DFT results

At the r²SCAN level, hexagonal Gd2O3 (space group P-3m1) (+3.6% shear strain between [11-20] and [1-100]) shows a maximum local spin moment of 6.752 μB, an energy relative to the unstrained structure of 2.921 meV atom⁻¹ and a shear stress of 1.895 GPa. According to MACE-MPA-0 (machine-learned potential), YbKBr3 (space group #221) has a bulk elastic modulus of 21 GPa. According to r²SCAN, CdCu2SiSe2Te2 (space group #42) (biaxial ε∥ = -2.25%, (100) plane) has a volume of 24.5 Å³ per atom. At the PET-OMAD-S (machine-learned potential) level, ZnLaGe (space group #194) shows an E_form of -0.69 eV atom⁻¹. According to PBEsol+DMFT, Rb2FeF5 (space group P4/mmm) (+1.5% uniaxial strain along [001]) has a maximum PM-phase persistent d-shell moment of 4.797 μB and a max. instantaneous d moment of 4.816 μB. According to HSE, CuAu2Sb (space group #123) (remark: doubtful: it includes the strain energy of another functional's geometry) has an E_form of 0.07 eV atom⁻¹. According to HSE12s, AgTi (space group #123) has a computed E_gap of 0.00 eV. According to OFR2, Ti12AlSi5C6 (space group P-62m) has a density of electronic states g(E) within roughly 0.4 eV on either side of the Fermi level of 0.383 states/eV per atom. At the HSE12 level, CaAgPb2 (space group P4/nmm) (remark: doubtful) shows a density of electronic states g(E) within roughly 0.2 eV on either side of the Fermi level of 0.405 states/eV per atom. According to HSE, K3BBi2 (space group C2/c) has a computed E_gap of 1.20 eV. At the GGA-PBEsol level, Ge3SeTe2 (space group #59) shows an E_form of -0.13 eV atom⁻¹. At the HISS level, Pt6CrV (space group #187) (remark: doubtful: the cells may be in different spin or electronic states, so their differences needn't come from the stated change) shows a density of electronic states g(E) within roughly 0.2 eV on either side of the Fermi level of 0.474 states/eV per atom.